Computed values

compound, symmetry, functional, elastic stiffness constant C11 [GPa], elastic stiffness constant C12 [GPa], elastic stiffness constant C44 [GPa]
Au1 Ho1 Ni4, "F4̄3m, No. 216", r²SCAN, 253, 121, 80.0